With r2SCAN, we obtain for Sc4NiAl12 (space group No. 229) a nearest neighbours (Ni–Al) of 2.33 Å, a nearest neighbours (Al–Al) of 2.76 Å and a nearest neighbours (Sc–Al) of 2.93 Å.